Relaxed structures from a DFT study of V on Al's site at the threading edge (a-type) dislocation in AlN (P63mc)

They can include metastable forms and reference structures, such as a clean host or a free molecule. Learned potentials proposed many of the starting structures, and made any amorphous part.

The defect in the perfect supercell (Al335N336V, net moment 2 μB), relaxed in r2SCAN:
672
Lattice="17.088 -18.8346 0 20.1949 18.8346 0 0 0 9.9566" pbc="T T T"
N 17.088 -17.041 1.933
N 15.532 -14.345 1.887
N 18.644 -14.345 1.887
N 21.751 -14.349 1.883
N 10.872 -11.658 1.884
N 13.978 -11.656 1.884
N 17.088 -11.656 1.883
N 20.198 -11.656 1.884
N 23.304 -11.658 1.884
N 9.32 -8.969 1.884
N 12.426 -8.967 1.884
N 15.534 -8.967 1.884
N 18.642 -8.967 1.884
N 21.75 -8.966 1.884
N 24.856 -8.968 1.884
N 7.767 -6.279 1.884
N 10.874 -6.277 1.884
N 13.981 -6.277 1.884
N 17.088 -6.277 1.884
N 20.195 -6.277 1.884
N 23.303 -6.277 1.884
N 26.409 -6.278 1.884
N 29.515 -6.279 1.884
N 6.215 -3.589 1.884
N 9.321 -3.587 1.884
N 12.428 -3.587 1.884
N 15.535 -3.587 1.884
N 18.642 -3.587 1.884
N 21.748 -3.587 1.884
N 24.855 -3.587 1.884
N 27.961 -3.588 1.884
N 31.068 -3.589 1.884
N 1.557 -0.901 1.887
N 4.663 -0.898 1.883
N 7.769 -0.897 1.884
N 10.875 -0.897 1.884
N 13.982 -0.897 1.884
N 17.088 -0.897 1.884
N 20.195 -0.896 1.884
N 23.301 -0.897 1.884
N 26.407 -0.897 1.884
N 29.514 -0.897 1.884
N 32.62 -0.899 1.883
N 35.726 -0.901 1.887
N 3.112 1.793 1.887
N 6.219 1.794 1.884
N 9.324 1.794 1.884
N 12.429 1.794 1.884
N 15.535 1.794 1.884
N 18.642 1.794 1.884
N 21.748 1.794 1.884
N 24.854 1.794 1.884
N 27.959 1.794 1.884
N 31.064 1.794 1.884
N 34.171 1.793 1.887
N 7.769 4.485 1.884
N 10.876 4.485 1.884
N 13.982 4.484 1.884
N 17.088 4.484 1.884
N 20.195 4.484 1.884
N 23.301 4.484 1.884
N 26.407 4.484 1.884
N 29.514 4.485 1.884
N 32.62 4.486 1.883
N 9.322 7.175 1.884
N 12.428 7.175 1.884
N 15.535 7.174 1.884
N 18.641 7.174 1.884
N 21.748 7.174 1.884
N 24.855 7.174 1.884
N 27.961 7.175 1.884
N 10.875 9.866 1.884
N 13.981 9.864 1.884
N 17.088 9.864 1.884
N 20.195 9.864 1.884
N 23.302 9.864 1.884
N 26.408 9.865 1.884
N 15.534 12.553 1.884
N 18.641 12.554 1.884
N 21.748 12.554 1.884
N 24.856 12.554 1.884
N 17.086 15.242 1.884
N 20.195 15.244 1.883
N 23.303 15.243 1.884
Al 13.979 -15.246 2.472
Al 17.088 -15.243 2.479
Al 20.197 -15.246 2.473
Al 12.426 -12.555 2.473
Al 15.533 -12.551 2.473
Al 18.643 -12.55 2.473
Al 21.75 -12.555 2.473
Al 10.873 -9.865 2.473
Al 13.98 -9.862 2.473
Al 17.088 -9.863 2.473
Al 20.196 -9.862 2.473
Al 23.303 -9.865 2.473
Al 26.409 -9.866 2.473
Al 9.321 -7.175 2.473
Al 12.427 -7.173 2.473
Al 15.534 -7.173 2.473
Al 18.642 -7.173 2.473
Al 21.749 -7.173 2.473
Al 24.855 -7.175 2.473
Al 27.962 -7.176 2.473
Al 4.662 -4.487 2.473
Al 7.768 -4.485 2.473
Al 10.875 -4.484 2.473
Al 13.981 -4.483 2.473
Al 17.088 -4.483 2.473
Al 20.195 -4.483 2.473
Al 23.302 -4.484 2.473
Al 26.408 -4.484 2.473
Al 29.514 -4.486 2.473
Al 3.111 -1.798 2.474
Al 6.216 -1.795 2.473
Al 9.322 -1.794 2.473
Al 12.429 -1.794 2.473
Al 15.535 -1.793 2.473
Al 18.641 -1.793 2.473
Al 21.748 -1.793 2.473
Al 24.854 -1.794 2.473
Al 27.96 -1.794 2.473
Al 31.066 -1.795 2.473
Al 34.171 -1.798 2.473
Al 1.557 0.895 2.479
Al 4.666 0.895 2.473
Al 7.771 0.897 2.473
Al 10.876 0.897 2.473
Al 13.982 0.897 2.473
Al 17.088 0.897 2.473
Al 20.195 0.897 2.473
Al 23.301 0.897 2.473
Al 26.407 0.897 2.473
Al 29.512 0.896 2.473
Al 32.617 0.895 2.473
Al 35.726 0.895 2.479
Al 6.216 3.588 2.473
Al 9.322 3.588 2.473
Al 12.429 3.588 2.473
Al 15.535 3.587 2.473
Al 18.641 3.587 2.473
Al 21.748 3.587 2.473
Al 24.854 3.587 2.473
Al 27.96 3.588 2.473
Al 31.067 3.588 2.473
Al 7.769 6.279 2.473
Al 10.875 6.278 2.473
Al 13.981 6.278 2.473
Al 17.088 6.278 2.473
Al 20.195 6.277 2.473
Al 23.301 6.278 2.473
Al 26.408 6.278 2.473
Al 29.514 6.279 2.473
Al 12.428 8.968 2.473
Al 15.534 8.968 2.473
Al 18.641 8.968 2.473
Al 21.748 8.968 2.473
Al 24.855 8.968 2.473
Al 27.962 8.968 2.473
Al 13.98 11.658 2.473
Al 17.087 11.658 2.473
Al 20.195 11.658 2.473
Al 23.302 11.658 2.473
Al 26.409 11.658 2.473
Al 15.532 14.347 2.473
Al 18.641 14.348 2.473
Al 21.749 14.348 2.473
Al 20.195 17.038 2.473
N 13.978 -15.246 4.371
N 17.088 -15.243 4.385
N 20.198 -15.245 4.371
N 12.426 -12.555 4.373
N 15.534 -12.551 4.372
N 18.643 -12.551 4.372
N 21.75 -12.555 4.373
N 10.874 -9.865 4.373
N 13.98 -9.863 4.373
N 17.088 -9.863 4.373
N 20.196 -9.863 4.373
N 23.303 -9.865 4.373
N 26.409 -9.866 4.373
N 9.321 -7.175 4.373
N 12.427 -7.173 4.373
N 15.535 -7.173 4.373
N 18.642 -7.173 4.373
N 21.749 -7.173 4.373
N 24.855 -7.175 4.373
N 27.962 -7.176 4.373
N 4.662 -4.487 4.373
N 7.768 -4.485 4.373
N 10.875 -4.484 4.373
N 13.981 -4.483 4.373
N 17.088 -4.483 4.373
N 20.195 -4.483 4.373
N 23.302 -4.484 4.373
N 26.408 -4.485 4.373
N 29.514 -4.486 4.373
N 3.111 -1.797 4.372
N 6.216 -1.795 4.373
N 9.322 -1.794 4.373
N 12.429 -1.794 4.373
N 15.535 -1.793 4.373
N 18.641 -1.793 4.373
N 21.748 -1.793 4.373
N 24.854 -1.794 4.373
N 27.96 -1.794 4.373
N 31.067 -1.795 4.373
N 34.172 -1.797 4.372
N 1.557 0.895 4.385
N 4.665 0.895 4.372
N 7.77 0.896 4.373
N 10.876 0.897 4.373
N 13.982 0.897 4.373
N 17.088 0.897 4.373
N 20.195 0.897 4.373
N 23.301 0.897 4.373
N 26.407 0.897 4.373
N 29.512 0.896 4.373
N 32.618 0.895 4.372
N 35.726 0.895 4.385
N 6.216 3.588 4.373
N 9.322 3.588 4.373
N 12.428 3.587 4.373
N 15.535 3.587 4.373
N 18.641 3.587 4.373
N 21.748 3.587 4.373
N 24.854 3.587 4.373
N 27.961 3.588 4.373
N 31.067 3.588 4.373
N 7.768 6.279 4.373
N 10.875 6.278 4.373
N 13.981 6.278 4.373
N 17.088 6.278 4.373
N 20.195 6.278 4.373
N 23.301 6.278 4.373
N 26.408 6.278 4.373
N 29.515 6.278 4.373
N 12.427 8.968 4.373
N 15.534 8.968 4.373
N 18.641 8.968 4.373
N 21.748 8.968 4.373
N 24.855 8.968 4.373
N 27.962 8.968 4.373
N 13.98 11.658 4.373
N 17.087 11.658 4.373
N 20.195 11.658 4.373
N 23.302 11.658 4.373
N 26.41 11.658 4.373
N 15.532 14.348 4.373
N 18.641 14.348 4.373
N 21.749 14.348 4.373
N 20.195 17.037 4.371
Al 17.088 -17.041 4.969
Al 15.53 -14.345 4.96
Al 18.646 -14.345 4.96
Al 21.751 -14.349 4.962
Al 10.873 -11.659 4.962
Al 13.979 -11.656 4.962
Al 17.088 -11.657 4.962
Al 20.197 -11.656 4.962
Al 23.303 -11.658 4.962
Al 9.32 -8.969 4.962
Al 12.427 -8.967 4.962
Al 15.534 -8.967 4.962
Al 18.642 -8.967 4.962
Al 21.75 -8.967 4.962
Al 24.856 -8.968 4.962
Al 7.768 -6.279 4.962
Al 10.874 -6.277 4.962
Al 13.981 -6.277 4.962
Al 17.088 -6.277 4.962
Al 20.195 -6.277 4.962
Al 23.302 -6.277 4.962
Al 26.409 -6.278 4.962
Al 29.515 -6.279 4.962
Al 6.215 -3.589 4.962
Al 9.322 -3.588 4.962
Al 12.428 -3.587 4.962
Al 15.535 -3.587 4.962
Al 18.642 -3.587 4.962
Al 21.748 -3.587 4.962
Al 24.855 -3.587 4.962
Al 27.961 -3.588 4.962
Al 31.068 -3.589 4.962
Al 1.555 -0.904 4.96
Al 4.662 -0.898 4.963
Al 7.769 -0.897 4.962
Al 10.875 -0.897 4.962
Al 13.982 -0.897 4.962
Al 17.088 -0.897 4.962
Al 20.195 -0.897 4.962
Al 23.301 -0.897 4.962
Al 26.407 -0.897 4.962
Al 29.514 -0.898 4.962
Al 32.62 -0.898 4.963
Al 35.728 -0.904 4.96
Al 3.114 1.796 4.96
Al 6.218 1.794 4.962
Al 9.323 1.794 4.962
Al 12.429 1.794 4.962
Al 15.535 1.794 4.962
Al 18.642 1.794 4.962
Al 21.748 1.794 4.962
Al 24.854 1.794 4.962
Al 27.96 1.794 4.962
Al 31.065 1.794 4.962
Al 34.169 1.795 4.96
Al 7.769 4.485 4.962
Al 10.875 4.484 4.962
Al 13.982 4.484 4.962
Al 17.088 4.484 4.962
Al 20.195 4.484 4.962
Al 23.301 4.484 4.962
Al 26.408 4.484 4.962
Al 29.514 4.485 4.962
Al 32.62 4.486 4.962
Al 9.322 7.175 4.962
Al 12.428 7.175 4.962
Al 15.535 7.174 4.962
Al 18.641 7.174 4.962
Al 21.748 7.174 4.962
Al 24.855 7.175 4.962
Al 27.961 7.175 4.962
Al 10.874 9.866 4.962
Al 13.981 9.864 4.962
Al 17.088 9.864 4.962
Al 20.195 9.864 4.962
Al 23.302 9.864 4.962
Al 26.409 9.865 4.962
Al 15.533 12.554 4.962
Al 18.641 12.554 4.962
Al 21.748 12.554 4.962
Al 24.856 12.554 4.962
Al 17.086 15.243 4.962
Al 20.195 15.244 4.962
Al 23.303 15.244 4.962
N 17.088 -17.041 6.895
N 15.526 -14.343 6.856
N 18.65 -14.343 6.856
N 21.752 -14.348 6.863
N 10.872 -11.658 6.862
N 13.978 -11.655 6.861
N 17.088 -11.657 6.863
N 20.198 -11.655 6.861
N 23.304 -11.658 6.862
N 9.32 -8.968 6.862
N 12.426 -8.966 6.862
N 15.534 -8.967 6.862
N 18.642 -8.967 6.862
N 21.75 -8.966 6.862
N 24.856 -8.968 6.862
N 7.767 -6.279 6.862
N 10.874 -6.277 6.862
N 13.981 -6.277 6.862
N 17.088 -6.277 6.862
N 20.195 -6.277 6.862
N 23.303 -6.277 6.862
N 26.409 -6.278 6.862
N 29.515 -6.279 6.862
N 6.215 -3.589 6.862
N 9.321 -3.587 6.862
N 12.428 -3.587 6.862
N 15.535 -3.587 6.862
N 18.642 -3.587 6.862
N 21.748 -3.587 6.862
N 24.855 -3.587 6.862
N 27.961 -3.588 6.862
N 31.068 -3.589 6.862
N 1.555 -0.908 6.856
N 4.662 -0.898 6.863
N 7.769 -0.897 6.862
N 10.875 -0.897 6.862
N 13.982 -0.897 6.862
N 17.088 -0.897 6.862
N 20.195 -0.896 6.862
N 23.301 -0.897 6.862
N 26.407 -0.897 6.862
N 29.514 -0.897 6.862
N 32.621 -0.898 6.863
N 35.727 -0.908 6.856
N 3.118 1.798 6.856
N 6.219 1.795 6.861
N 9.324 1.794 6.862
N 12.429 1.794 6.862
N 15.535 1.794 6.862
N 18.642 1.794 6.862
N 21.748 1.794 6.862
N 24.854 1.794 6.862
N 27.959 1.794 6.862
N 31.063 1.794 6.861
N 34.165 1.798 6.856
N 7.77 4.485 6.862
N 10.876 4.485 6.862
N 13.982 4.484 6.862
N 17.088 4.484 6.862
N 20.195 4.484 6.862
N 23.301 4.484 6.862
N 26.407 4.484 6.862
N 29.513 4.485 6.862
N 32.619 4.486 6.863
N 9.322 7.176 6.862
N 12.428 7.175 6.862
N 15.535 7.174 6.862
N 18.641 7.174 6.862
N 21.748 7.174 6.862
N 24.855 7.174 6.862
N 27.961 7.175 6.862
N 10.875 9.866 6.862
N 13.981 9.864 6.862
N 17.088 9.864 6.862
N 20.195 9.864 6.862
N 23.302 9.864 6.862
N 26.408 9.864 6.862
N 15.533 12.553 6.862
N 18.641 12.553 6.862
N 21.748 12.554 6.862
N 24.856 12.553 6.862
N 17.086 15.242 6.861
N 20.195 15.243 6.863
N 23.304 15.242 6.861
Al 17.088 -15.223 7.437
Al 1.574 0.885 7.437
Al 35.709 0.885 7.437
Al 13.978 -15.245 7.451
Al 20.198 -15.245 7.451
Al 12.426 -12.554 7.451
Al 15.531 -12.55 7.451
Al 21.75 -12.554 7.451
Al 18.645 -12.55 7.451
Al 10.873 -9.865 7.451
Al 13.979 -9.862 7.451
Al 17.088 -9.863 7.451
Al 20.197 -9.862 7.451
Al 23.303 -9.864 7.451
Al 26.409 -9.866 7.451
Al 9.321 -7.175 7.451
Al 12.427 -7.173 7.451
Al 15.534 -7.173 7.451
Al 18.642 -7.173 7.451
Al 21.749 -7.173 7.451
Al 24.856 -7.174 7.451
Al 27.962 -7.176 7.451
Al 4.662 -4.488 7.451
Al 7.768 -4.485 7.451
Al 10.875 -4.484 7.451
Al 13.981 -4.483 7.451
Al 17.088 -4.483 7.451
Al 20.195 -4.483 7.451
Al 23.302 -4.484 7.451
Al 26.408 -4.484 7.451
Al 29.514 -4.486 7.451
Al 3.111 -1.8 7.451
Al 6.216 -1.795 7.451
Al 9.322 -1.794 7.451
Al 12.429 -1.793 7.451
Al 15.535 -1.793 7.451
Al 18.641 -1.793 7.451
Al 21.748 -1.793 7.451
Al 24.854 -1.794 7.451
Al 27.96 -1.794 7.451
Al 31.066 -1.795 7.451
Al 34.172 -1.8 7.451
Al 4.668 0.897 7.451
Al 7.771 0.897 7.451
Al 10.876 0.897 7.451
Al 13.982 0.897 7.451
Al 17.088 0.897 7.451
Al 20.195 0.897 7.451
Al 23.301 0.897 7.451
Al 26.406 0.897 7.451
Al 29.511 0.896 7.451
Al 32.615 0.897 7.451
Al 6.217 3.588 7.451
Al 9.323 3.588 7.451
Al 12.429 3.587 7.451
Al 15.535 3.587 7.451
Al 18.641 3.587 7.451
Al 21.748 3.587 7.451
Al 24.854 3.587 7.451
Al 27.96 3.588 7.451
Al 31.066 3.588 7.451
Al 7.769 6.279 7.451
Al 10.875 6.278 7.451
Al 13.981 6.278 7.451
Al 17.088 6.277 7.451
Al 20.195 6.277 7.451
Al 23.301 6.278 7.451
Al 26.408 6.278 7.451
Al 29.514 6.279 7.451
Al 12.428 8.968 7.451
Al 15.534 8.968 7.451
Al 18.641 8.967 7.451
Al 21.748 8.968 7.451
Al 24.855 8.968 7.451
Al 27.962 8.968 7.451
Al 13.98 11.658 7.451
Al 17.087 11.657 7.451
Al 20.195 11.657 7.451
Al 23.302 11.657 7.451
Al 26.41 11.658 7.451
Al 15.532 14.346 7.451
Al 18.64 14.347 7.451
Al 21.749 14.347 7.451
Al 20.195 17.037 7.451
N 17.088 -15.153 9.326
N 1.635 0.85 9.326
N 35.648 0.85 9.326
N 13.979 -15.246 9.354
N 20.197 -15.246 9.354
N 12.425 -12.554 9.351
N 21.751 -12.553 9.351
N 15.526 -12.537 9.351
N 18.65 -12.537 9.351
N 10.873 -9.864 9.351
N 13.978 -9.858 9.351
N 17.088 -9.859 9.351
N 20.198 -9.858 9.351
N 23.303 -9.864 9.351
N 26.409 -9.866 9.351
N 9.321 -7.175 9.351
N 12.427 -7.172 9.351
N 15.534 -7.172 9.351
N 18.642 -7.172 9.351
N 21.749 -7.172 9.351
N 24.855 -7.174 9.351
N 27.961 -7.176 9.351
N 4.665 -4.491 9.351
N 7.769 -4.486 9.351
N 10.875 -4.484 9.351
N 13.981 -4.483 9.351
N 17.088 -4.483 9.351
N 20.195 -4.483 9.351
N 23.302 -4.483 9.351
N 26.408 -4.485 9.351
N 29.513 -4.486 9.351
N 3.119 -1.811 9.351
N 6.219 -1.797 9.351
N 9.323 -1.794 9.351
N 12.429 -1.794 9.351
N 15.535 -1.793 9.351
N 18.641 -1.793 9.351
N 21.748 -1.793 9.351
N 24.854 -1.794 9.351
N 27.959 -1.795 9.351
N 31.064 -1.797 9.351
N 34.163 -1.811 9.351
N 4.681 0.895 9.351
N 7.775 0.896 9.351
N 10.878 0.897 9.351
N 13.983 0.897 9.351
N 17.088 0.897 9.351
N 20.194 0.897 9.351
N 23.3 0.897 9.351
N 26.405 0.896 9.351
N 29.507 0.896 9.351
N 32.601 0.895 9.351
N 6.218 3.588 9.351
N 9.323 3.588 9.351
N 12.429 3.587 9.351
N 15.535 3.587 9.351
N 18.641 3.587 9.351
N 21.748 3.587 9.351
N 24.854 3.587 9.351
N 27.96 3.588 9.351
N 31.065 3.588 9.351
N 7.769 6.279 9.351
N 10.875 6.278 9.351
N 13.981 6.278 9.351
N 17.088 6.277 9.351
N 20.195 6.277 9.351
N 23.301 6.278 9.351
N 26.408 6.278 9.351
N 29.514 6.279 9.351
N 12.427 8.968 9.351
N 15.534 8.968 9.351
N 18.641 8.967 9.351
N 21.748 8.967 9.351
N 24.855 8.968 9.351
N 27.962 8.968 9.351
N 13.979 11.657 9.351
N 17.087 11.657 9.351
N 20.195 11.657 9.351
N 23.302 11.657 9.351
N 26.41 11.657 9.351
N 15.53 14.343 9.351
N 18.64 14.346 9.351
N 21.749 14.346 9.351
N 20.195 17.038 9.354
V 17.088 -17.041 9.877
Al 15.522 -14.325 9.945
Al 18.654 -14.325 9.945
Al 21.753 -14.347 9.94
Al 10.872 -11.658 9.94
Al 17.088 -11.652 9.939
Al 23.305 -11.658 9.94
Al 13.974 -11.649 9.941
Al 20.202 -11.649 9.941
Al 9.32 -8.969 9.94
Al 12.425 -8.965 9.941
Al 15.534 -8.965 9.94
Al 18.643 -8.965 9.94
Al 21.751 -8.964 9.941
Al 24.856 -8.968 9.94
Al 7.768 -6.279 9.94
Al 10.874 -6.277 9.94
Al 13.981 -6.276 9.94
Al 17.088 -6.276 9.94
Al 20.196 -6.276 9.94
Al 23.303 -6.276 9.94
Al 26.409 -6.278 9.94
Al 29.515 -6.28 9.94
Al 6.216 -3.59 9.94
Al 9.322 -3.588 9.94
Al 12.428 -3.587 9.94
Al 15.535 -3.586 9.94
Al 18.642 -3.586 9.94
Al 21.748 -3.587 9.94
Al 24.855 -3.587 9.94
Al 27.961 -3.588 9.94
Al 31.066 -3.59 9.94
Al 1.569 -0.921 9.945
Al 4.666 -0.9 9.939
Al 7.771 -0.898 9.94
Al 10.876 -0.897 9.94
Al 13.982 -0.897 9.94
Al 17.088 -0.896 9.94
Al 20.195 -0.896 9.94
Al 23.301 -0.897 9.94
Al 26.407 -0.897 9.94
Al 29.512 -0.898 9.94
Al 32.616 -0.901 9.939
Al 35.714 -0.921 9.945
Al 3.135 1.792 9.945
Al 6.226 1.794 9.941
Al 9.326 1.794 9.941
Al 12.43 1.794 9.94
Al 15.535 1.794 9.94
Al 18.642 1.794 9.94
Al 21.747 1.794 9.94
Al 24.853 1.794 9.94
Al 27.957 1.794 9.941
Al 31.057 1.794 9.941
Al 34.148 1.792 9.945
Al 7.77 4.486 9.94
Al 10.876 4.485 9.94
Al 13.982 4.484 9.94
Al 17.088 4.484 9.94
Al 20.195 4.484 9.94
Al 23.301 4.484 9.94
Al 26.407 4.484 9.94
Al 29.513 4.485 9.94
Al 32.618 4.487 9.94
Al 9.322 7.176 9.94
Al 12.428 7.175 9.94
Al 15.535 7.174 9.94
Al 18.641 7.174 9.94
Al 21.748 7.174 9.94
Al 24.855 7.174 9.94
Al 27.961 7.175 9.94
Al 10.874 9.865 9.94
Al 13.98 9.864 9.94
Al 17.088 9.864 9.94
Al 20.195 9.864 9.94
Al 23.302 9.864 9.94
Al 26.409 9.864 9.94
Al 15.532 12.552 9.941
Al 18.641 12.553 9.94
Al 21.748 12.553 9.94
Al 24.857 12.552 9.941
Al 17.082 15.236 9.941
Al 20.195 15.241 9.94
Al 23.307 15.236 9.941
